DFT results

With vdW-DF-cx, we obtain for NbW3S7Se [P3m1] an average DOS within approximately ±0.4 eV of the Fermi level of 0.206 states/eV per atom.
Calculations on MgAu3Cu intermetallic [C2/c] with r2SCAN+SOC yield an average DOS within approximately ±0.4 eV of the Fermi level of 0.288 states/eV per atom.
Calculations on the hafnium tantalum molybdenum carbide HfTa2MoC3 [Cm] with N12 yield an average DOS within approximately ±0.4 eV of the Fermi level of 0.323 states/eV per atom.
Calculations on a neutral Au antisite on the La site (14-fold site) in La5Pd2Au intermetallic [I4/mcm] (calculated in a cell of 32 atoms) with MS-B86bl yield an average DOS within approximately ±0.4 eV of the Fermi level of 1.077 states/eV per atom.
Calculations on a neutral Ta antisite on the Rh site in ordered Ta2.5Nb0.5Rh [P-4m2] (calculated in a cell of 32 atoms) with HSE06 yield an average DOS within approximately ±0.4 eV of the Fermi level of 0.474 states/eV per atom.
With r2SCAN, we obtain for a Mo substitutional on Al in L12 Al3Ti (1-in-24 replacement) an average DOS within approximately ±0.4 eV of the Fermi level of 0.470 states/eV per atom.
Calculations on a neutral Sb monovacancy (next to 1 Au, 1 Co and 2 Sb) in cobalt gold antimonide Co3AuSb12 [R-3] (calculated in a cell of 32 atoms) with PBEsol yield an average DOS within approximately ±0.4 eV of the Fermi level of 0.395 states/eV per atom.
Calculations on LaYCo2 intermetallic [C2] with r2SCAN yield an average DOS within approximately ±0.4 eV of the Fermi level of 1.120 states/eV per atom.
With rVV10, we obtain for BrI5IrLi2 [Cm] an average DOS within approximately ±0.4 eV of the Fermi level of 0.667 states/eV per atom, a G_Hill of 5.39 GPa, a VRH-averaged elastic modulus E of 14.76 GPa, a highest Gamma-point phonon wavenumber of the calculated cell of 256.3 cm-1, an alloy formation enthalpy from the P-31m parent compounds Li2IrBr6 and Li2IrI6 of -0.406 meV per atom and a Poisson's ratio (Voigt–Reuss–Hill average) of 0.369.
With HSE06, we obtain for Cd substituting for Co (14-fold site) in Co4N [Pm-3m] (6.25% Cd) an average DOS within approximately ±0.4 eV of the Fermi level of 0.200 states/eV per atom, a DOS spin polarization near E_F of -42.98 %, a cell spin magnetic moment of 26.74 Bohr magnetons and a maximum site-projected spin moment of 1.953 Bohr magnetons.
With HISS, we obtain for Co substituting for Zr in Zr2Si [I4/mcm] (1 in 16) an average DOS within approximately ±0.4 eV of the Fermi level of 0.426 states/eV per atom, a DOS spin polarization near E_F of 3.61 %, a cell spin magnetic moment of 3.115 Bohr magnetons and a maximum site-projected spin moment of 2.151 Bohr magnetons.
Calculations on a neutral N interstitial in CaLa2Zn [P4/mmm] (32-atom cell) with HSE06 yield an average DOS within approximately ±0.4 eV of the Fermi level of 0.728 states/eV per atom.
With PBEsol, we obtain for a neutral La antisite on the In site (12-fold site) in LaFeIn5 intermetallic [P4/mmm] (calculated in a cell of 28 atoms) (remark: not the ground state) an average DOS within approximately ±0.4 eV of the Fermi level of 0.767 states/eV per atom, a DOS spin polarization near E_F of -37.62 %, a cell spin magnetic moment of 6.349 Bohr magnetons and a maximum site-projected spin moment of 1.847 Bohr magnetons.
Calculations on Co7Ge3Si3Ti4 [R3m] with r2SCAN yield an average DOS within approximately ±0.4 eV of the Fermi level of 0.724 states/eV per atom.
Calculations on a neutral Ge monovacancy (site 1 of 3) in yttrium copper nickel germanide Y2CuNi3Ge4 [P-4m2] (calculated in a cell of 30 atoms) with PBEsol yield an average DOS within approximately ±0.4 eV of the Fermi level of 0.518 states/eV per atom.
With HISS, we obtain for a neutral Ni antisite on the Y site in YNiCuZn intermetallic [R3m] (calculated in a cell of 32 atoms) an average DOS within approximately ±0.4 eV of the Fermi level of 0.408 states/eV per atom.